{"formula": "clean (100) face of TiN versus amorphous Si3N4 carrying 4.3 NH2 and 4.3 NH groups per square nanometer", "case": "initial uptake of (2,4-dimethylpentadienyl)(ethylcyclopentadienyl)ruthenium after the inhibitor aniline (100 Pa; a full layer wherever it stays), partial pressure of the precursor: 10 Pa", "xc": "transition-state theory on r²SCAN+rVV10 (no better than guessing on published processes)", "remark": "this method missed its lab check on sticking probabilities; first steps on ideal surfaces, not a film's selectivity; one patch of a glass that a learned potential made; the limits are for a further step that takes 1 s or no time; the slab has a lower form; this approach missed its lab check on selectivity; uptake on Si3N4 may be too low; uptake on TiN(100) is rough", "lower-bound estimate of the decadic logarithm of the uptake-rate ratio of TiN(100) to Si3N4 at 150 °C": -55.0, "upper limit of log10 of the uptake rate on TiN(100) over that on Si3N4 at 150 °C": -47.3}